Calculated properties

wurtzite GaN with Sr on 25% of the cation sites and Ti on 25% of the cation sites, stress-free, one quasi-random Ga24Sr12Ti12N48 cell / HSE06 (remark: not checked against measurements) / lattice parameter a 3.416 Å / unit-cell dimension along the c axis 5.359 Å
Br-adsorbed Rh(100) (θ = 7.0 Br/nm², initially adsorbate-free surface), surface unit cell of 1.15 nm² / rev-vdW-DF2//r2SCAN+rVV10 (remark: its electronic state is in doubt; r2SCAN+rVV10 missed its lab check on level shifts; r2SCAN+rVV10's magnetism here may be an artefact) / work function (WF) 4.50 eV / change in work function from the unmodified surface -0.88 eV
SiO2/4H-SiC (polar faces), Si atom (bonded to 4 C at 1.84 to 1.88 Å; bonded to the added C; 5.8 Å into the 4H-SiC from the interface at the Si face (0001) of 4H-SiC) at interstitial C (charge +1; spin moment 1 μB; 6.8 Å into the 4H-SiC from the interface at the Si face (0001) of 4H-SiC) in a stack / r2SCAN ΔSCF on HSE06 geometries (remark: atoms' shifts narrowly missed their lab check; one small model of the interface; the mean of any spin-split line; the frozen core made Si's shifts 12% too large in test molecules) / XPS binding-energy shift of Si 2p from the same atom's defect-free value 0.48 eV
α-aluminum oxide, manganese dopant on an aluminum site, charge 0, spin 2, about C1 symmetry, nucleus: O with 3 Al at 1.83 to 1.96 Å and 1 Mn at 2.08 Å, 2.08 Å from the atom with the most spin / HSE06 / principal component of A(¹⁷O) with the smallest absolute value -7.99 MHz / ¹⁷O A-tensor eigenvalue of intermediate magnitude -8.55 MHz / principal component of A(¹⁷O) with the largest absolute value -14.0 MHz / core correction A1c to the ¹⁷O Fermi-contact hyperfine coupling 1.36 MHz
wurtzite aluminum nitride (space group P63mc, No. 186), ruthenium dopant on an aluminum site, q = -2, S = 3/2, without phonon–carrier scattering, n_def = 1×10²⁰ cm⁻³ / r2SCAN + T-matrix and Boltzmann transport (remark: this method missed its lab check on dopants that give free carriers; leaves out scattering by the defect's spin or reorientation) / average phonon-defect scattering rate at 2 THz due to the mass difference only 1.1 ns⁻¹ / average phonon-defect scattering rate at 3 THz due to the mass difference only 8.9 ns⁻¹ / average phonon-defect scattering rate at 4 THz due to the mass difference only 64 ns⁻¹ / average phonon-defect scattering rate at 6 THz due to the mass difference only 180 ns⁻¹ / average phonon-defect scattering rate at 8 THz due to the mass difference only 59 ns⁻¹ / average phonon-defect scattering rate at 12 THz due to the mass difference only 65 ns⁻¹
surface reaction SiCl4* → SiCl3* + Cl* over CoSi(100) (Co/Si termination) at a Me-amd coverage of 3.2 per nm², 1.56 nm² cell, Me-amd: N,N'-dimethylacetamidinate / optB88-vdW//rev-vdW-DF2 (remark: the same calculation in rev-vdW-DF2 missed its lab check on clean surfaces' barriers; the layer has a lower arrangement that the search missed; the barrier may be too low, as DFT didn't follow the whole path; a lower path may have been missed) / intrinsic activation energy of the surface step, from the adsorbed reactant 0.34 eV
amorphous ZrO2 on amorphous Al2O3, O atom (bonded to 1 Al at 1.75 Å and 1 Zr at 1.94 Å with an angle of 177°; 1.5 Å from the defect's centre; 0.4 Å into the amorphous Al2O3 from the interface) at an O vacancy (charge +2; 0.5 Å into the amorphous Al2O3 from the interface) in a stack / PBEsol ΔSCF on HSE06 geometries (remark: atoms' shifts narrowly missed their lab check; one small model of the interface; includes a wider rearrangement of the stack) / contribution of final-state screening to the oxygen 1s XPS shift compared with the same atom without the defect -0.06 eV
amorphous indium gallium oxide with an atomic In:Ga ratio of 1:1, O atom (neighbours In at 2.08 Å (which has 5 O), In at 2.10 Å (6 O), In at 2.13 Å (5 O); 2.38 Å from the defect) at an O vacancy (charge +2; the missing O was bonded to 3 In and 1 Ga; nearest metals In at 2.1 Å, Ga at 2.2 Å, In at 2.3 Å, In at 2.6 Å and Ga at 3.4 Å) / r2SCAN ΔSCF (remark: not checked against measurements; a learned potential made the glass; without the cell's charged background, about 0.2 eV higher per unit of positive charge) / O 1s binding energy relative to the average for oxygen in the defect-free film -0.10 eV